DFT results

Formula; Space group; Functional; Remark; Result
delafossite PtCoO2(01-12) contact on cubic Y3Al5O12(110); -; r2SCAN+rVV10 with HSE06 band edges; this method failed a lab check: a barrier's change between two metals on one substrate; "electron Schottky barrier 3.25 eV; hole Schottky barrier 2.99 eV"
tetragonal Nb5Se4(110)/SiO2(001) [I-42d] interface; -; r2SCAN+rVV10; -; "minimum interfacial distance 1.99 angstrom; dipole-induced potential shift at the interface -2.43 eV"
Ti3Ge2 (titanium germanide); P4/mbm; DFT (r2SCAN); -; work of adhesion to the (001) face of MgO calculated with the r²SCAN meta-GGA 1.06 J/m^2
cubic ScAs(100)/rutile IrO2(110) interface; -; r2SCAN+rVV10; -; "work of separation 2.55 J/m^2; minimum interfacial distance 2.00 angstrom; work function of ScAs minus that of IrO2 -1.73 eV"